Q: What does HSE06+D3(BJ) give for SnBrI$_3$ (P2$_1$, No. 4) (remark: doubtful)?
A: The mean electron mass is 0.93 electron masses.

Task: estimate the DFT (r2SCAN) result for Ga$_5$InP$_6$ (R3, No. 146).
Answer: mean electron mass 0.18 electron masses

Q: What does rev-vdW-DF2 give for BaZn2P2 (P-3m1) (on the lattice of SrZn2P2) (remark: doubtful)?
A: The mean electron mass is 0.14 electron masses.

Task: estimate the hybrid DFT (HSE06) result for CaPdO3 (P6322) (remark: doubtful).
Answer: mean electron mass 2.00 electron masses

Q: What does r²SCAN+rVV10 give for Be$_3$CdSTe$_3$ (R3m, No. 160) (remark: doubtful)?
A: The mean electron mass is 0.28 electron masses.

Task: estimate the DFT (r2SCAN) result for NbTaAu$_2$Ag$_4$Se$_3$S$_5$ (Pm, No. 6).
Answer: mean electron mass 0.42 electron masses

Q: What does DFT (PBEsol) give for Na2YScSe4 (P2/m, monoclinic) (remark: doubtful)?
A: The mean electron mass is 0.59 electron masses.

Q: What does DFT (r2SCAN) give for Ga5P4Sb (I-4m2)?
A: The mean electron mass is 0.20 electron masses.

Task: estimate the TASK result for IrKS$_2$ (P$\bar{3}$m1, No. 164).
Answer: mean electron mass 0.55 electron masses

Task: estimate the DFT (PBEsol) result for Ag$_3$Cu$_2$NaCl$_6$ (C2, No. 5).
Answer: mean electron mass 0.27 electron masses

Q: What does HISS give for Al$_4$GaAsSb$_4$ (R3m, No. 160)?
A: The mean electron mass is 0.10 electron masses.

Task: estimate the hybrid DFT (HSE06) result for Li2ZnSiTe4 (I-42m).
Answer: mean electron mass 0.25 electron masses

Task: estimate the TASK result for AlPSiS (P3m1, No. 156).
Answer: mean electron mass 0.55 electron masses

Q: What does DFT (PBEsol) give for Mg$_4$K$_2$Cs$_2$Sb$_3$As (I4mm, No. 107)?
A: The mean electron mass is 0.15 electron masses.

Q: What does DFT (LDA) give for Sr$_4$H$_5$F$_3$ (P$\bar{4}$3m, No. 215)?
A: The mean electron mass is 1.09 electron masses.

Task: estimate the TASK result for InSr$_2$SbO$_6$ (C2/m, No. 12).
Answer: mean electron mass 0.37 electron masses

Q: What does DFT (LDA) give for ordered Sr$_{0.5}$Ca$_{0.5}$Te$_3$ (P$\bar{4}$, No. 81)?
A: The mean electron mass is 0.16 electron masses.

Q: What does DFT (r2SCAN) give for BaSrMg4As4 (C2/m) (remark: doubtful)?
A: The mean electron mass is 0.38 electron masses.

Q: What does DFT (LDA) give for Na3LiCl2I2 (C2)?
A: The mean electron mass is 0.38 electron masses.

Task: estimate the DFT (r2SCAN) result for Na3NbS2Se2 (Fmm2).
Answer: mean electron mass 1.45 electron masses

Q: What does DFT (r2SCAN) give for HfFeIrAl (F-43m) (remark: doubtful)?
A: The mean electron mass is 0.42 electron masses.

Q: What does r²SCAN+D3(BJ) give for Sb$_2$Se$_2$ICl (C2/m, No. 12)?
A: The mean electron mass is 0.28 electron masses.

Task: estimate the OFR2 result for ReRb$_2$CsO$_4$ (I$\bar{4}$, No. 82) (remark: doubtful).
Answer: mean electron mass 2.61 electron masses

Q: What does mBEEF give for SnHfS$_4$ (I$\bar{4}$, No. 82)?
A: The mean electron mass is 0.64 electron masses.